First-principles data

| crystal | space group | functional | ΔE$_{f}$ [eV/atom] |
|---|---|---|---|
| VZnKCl$_{6}$ | C2/c, #15 | r2SCAN+U+rVV10 | -1.61 |